Calculated properties

palladium bismuth antimonide (Pd$_{2}$BiSb) (P$\bar{6}$m2, No. 187) by PBEsol with the coupling to phonons => linear specific heat coefficient 6.57 mJ/(mol K²)
magnesium manganese iodide (MgMnI$_{6}$) (R3, No. 146) by r2SCAN+rVV10, averaged at 300 K => mean hole effective mass m$_{h}$* 1.18 mₑ
KPo2 (Fd-3m) by r2SCAN => average volume per atom 39.1 Å³/atom
beryllium gallium aluminum selenide (BeGaAlSe$_{4}$) (I$\bar{4}$, No. 82) by r2SCAN => net spin moment 0.00 μB per atom